Simulation summary

Mo3Ru2Ni (P-6m2), (11-20) surface, 6.8 Å film
functional: HSE06
remark: doubtful: it includes the strain energy of another functional's geometry
surface formation energy: 2.72 J m⁻²

rhombohedral SrRh2Zn(11-20) surface (#166), 10.9 Å film
functional: r2SCAN+D3(BJ)-ATM
surface formation energy: 1.42 J m⁻²

orthorhombic ScIrGa2(110) surface (#63), 7.7 Å film
functional: PET-MAD-S 1.6 (machine-learned potential)
surface formation energy: 1.95 J m⁻²

Ca2BeN2 (I4/mmm), (100) surface, 7.0 Å film
functional: r²SCAN
surface formation energy: 1.51 J m⁻²